Computed values

1. Mo4Te7S (Cm, No. 8), (001) plane strained biaxially by -3%: rev-vdW-DF2 first-shell S bond distance (max.) 2.433 Å, ε⊥ (normal to the (001) plane) 1.157 %
2. Pt3S2Se4 (C2/m), -2.4% uniaxial strain along [010]: rev-vdW-DF2 first-shell S bond distance (max.) 2.411 Å, average lateral strain 1.263 %